Computed values

According to r²SCAN, Mg$_{2}$ZnSb$_{2}$ [Ibam, no. 72] has a volume per atom of 23.9 Å^3/atom.
According to r2SCAN+U, FeInGaO$_{4}$ [Imma, no. 74] has an energy above hull (E$_{hull}$) of 25 meV atom⁻¹ and a calculated density of 6.25 g/cm^3.
At the r²SCAN level, Zr$_{2}$Cr$_{2}$Ge$_{2}$C [C2/m, no. 12] shows a magnetic moment per atom of 0.00 μ_B/atom.
At the r²SCAN level, Sr$_{4}$N$_{2}$S [Cmcm, no. 63] shows a closest Sr–N contact distance of 2.54 angstrom and a closest Sr–S contact distance of 2.90 angstrom.
According to r2SCAN+rVV10, Tl$_{2}$PtAs$_{2}$S$_{6}$ [P-3, no. 147] has an occupied As 4s band center relative to the valence band maximum of -10.90 eV, an electron occupation of the 4p subshell per arsenic atom of 2.8, an electron occupation of the 3p subshell per sulfur atom of 4.4 and an occupied S 3p band center relative to the valence band maximum of -2.98 eV.
According to r²SCAN, Cs$_{3}$AgCd$_{2}$F$_{9}$ [P-3m1, no. 164] has an E$_{f}$ of -2.49 eV per atom.
At the r2SCAN+rVV10 level, C$_{10}$H$_{15}$NO$_{3}$ [P2$_{1}$, no. 4] shows an electron occupation of the 2p subshell per carbon atom of 2.7, an occupied C 2p band center relative to the valence band maximum of -4.97 eV, an electron occupation of the 1s subshell per hydrogen atom of 0.7, an occupied H 1s band center relative to the valence band maximum of -5.13 eV, an electron occupation of the 2p subshell per oxygen atom of 4.6 and an occupied O 2p band center relative to the valence band maximum of -3.28 eV.
At the r²SCAN level, TiNbIn [P63/mmc] shows a shear modulus of 65.9 GPa, a Young's modulus of 171 GPa, a Poisson's coefficient ν of 0.29, a calculated density of 7.67 g/cm^3, a bulk modulus −V(∂P/∂V) of 138 GPa and an elastic anisotropy (universal index) of 0.48.
According to r2SCAN+rVV10 shifted to the HSE06 gap, Ba$_{2}$LaInSe$_{5}$ [Cmc2$_{1}$, no. 36] has a long-wavelength refractive index of 2.48, an ion-clamped dielectric constant of 6.15, a RI at 589 nm of 2.76, a birefringence Δn at long wavelengths of 0.073, an optical anisotropy Δn (589 nm) of 0.159 and a lowest photon energy with direct absorption coefficient α$_{dir}$ ≥ 1 μm⁻¹ of 2.06 eV.
At the r²SCAN level, WFe$_{2}$B$_{4}$ [Immm, no. 71] shows a g(E$_{F}$) of 0.30 per eV per atom.
At the r²SCAN level, La$_{5}$GaSn$_{2}$ [I4/mcm, no. 140] shows a ρ × λ (worst axis) of 53.6 ×10⁻¹⁶ Ω m² and a charge-current spin polarization P$_{j}$ of 12 %.
According to r²SCAN, Fe$_{3}$Ni$_{4}$Pd [Pmma, no. 51] has a net magnetization of 1.50 T and a spin polarization at the Fermi level of -41 %.
At the r2SCAN+rVV10 level, MnPS$_{4}$ [P-1, no. 2] shows an E$_{f}$ of -0.55 eV per atom.
At the r²SCAN level, HfZrMnRh [F-43m] shows an electron occupation of the 5d subshell per hafnium atom of 3.0, a barycentre of the filled part of the Hf 5d band referenced to the Fermi energy of -2.65 eV, an electron occupation of the 4d subshell per zirconium atom of 3.0, a barycentre of the filled part of the Zr 4d band referenced to the Fermi energy of -2.66 eV, an electron occupation of the 3d subshell per manganese atom of 6.0 and a barycentre of the filled part of the Mn 3d band referenced to the Fermi energy of -1.33 eV.
At the r2SCAN+U level, BaFeIrO$_{6}$ [P312, no. 149] shows an absolute value of the spin moment μ$_{S}$ at the Fe site (SOC included) of 3.82 μ_B and an absolute value of the spin moment μ$_{S}$ at the Ir site (SOC included) of 0.60 μ_B.
According to r²SCAN, La2CrNi3As4 [P-4m2] has a volume per atom of 17.7 Å^3/atom.
At the r2SCAN+U level, NiCo$_{2}$SiO$_{4}$ [Cm, no. 8] shows a ratio of bulk modulus to shear modulus of 3.82, a longitudinal wave velocity of 5.91 km/s, a transverse wave speed c$_{T}$ of 2.60 km/s, a mean acoustic wave velocity of 2.94 km/s, a characteristic Debye temperature Θ of 390 K and a theoretical minimum κ$_{L}$ of 1.2 W/(m K).
According to r²SCAN, Ba$_{2}$Pd$_{6}$BSb [R-3m, no. 166] has an EFG V$_{zz}$ (Ba) of -0.33 ×10²¹ V/m², a η of the EFG at Ba of 0.00, an unsigned quadrupole coupling constant (QCC) of Ba of 1.89 MHz, a highest pure quadrupole resonance frequency of barium of 0.945 MHz, an EFG V$_{zz}$ (Pd) of -5.71 ×10²¹ V/m² and a η of the EFG at Pd of 0.52.
According to r²SCAN, the 193Ir Mössbauer spectrum of Sr2IrZn3Ga4 [P-4m2] has a δ(Ir) relative to metallic Ir of 0.31 mm/s.
According to r²SCAN, L12 Pt3Zn [Pm-3m] has a Pt 5d partial density of states at the Fermi level per eV per Pt atom of 0.91 and a Zn 3d partial density of states at the Fermi level per eV per Zn atom of 0.025.
At the r²SCAN level, Sc$_{5}$Mg$_{2}$Cu$_{2}$Ag [P4/mbm, no. 127] shows a Sc 3d partial density of states at the Fermi level per eV per Sc atom of 1.30, a Cu 3d partial density of states at the Fermi level per eV per Cu atom of 0.074 and an Ag 4d partial density of states at the Fermi level per eV per Ag atom of 0.053.
At the HSE level, CaAg$_{2}$F$_{8}$ [I422, no. 97] shows a computed smallest direct gap of 3.53 eV and a computed band gap with SOC of 3.40 eV.
At the r2SCAN+rVV10 level, K$_{4}$AgPu$_{3}$Se$_{8}$ [R-3m, no. 166] shows a g(E$_{F}$) of 0.67 per eV per atom.
At the r2SCAN+rVV10 level, NaBaIF$_{2}$ [P4mm, no. 99] shows an average Bader charge of Na of 0.90 e, an average Bader charge of Ba of 1.62 e, an average Bader charge of I of -0.78 e and an average Bader charge of F of -0.86 e.